Computed values

Calculations on AlF₃_ads on molybdenum (110) with detailed balance with unit sticking on r2SCAN+rVV10//rev-vdW-DF2 (remark: the same calculation in rev-vdW-DF2 missed its lab check on binding energies) yield a log10(k_des/s⁻¹) at 200 °C of -7.3, a log10(k_des/s⁻¹) at 300 °C of -3.2 and a log10(k_des/s⁻¹) at 400 °C of -0.4.